Simulation summary

At the r²SCAN level, Cs2LiLuCl6 (R-3m) shows a volume of 28.8 Å³/atom.
At the PET-OMAD-S (machine-learned potential) level, ordered Mg₀.₅Zn₀.₅O (No. 8) shows a volume of 11.9 Å³/atom.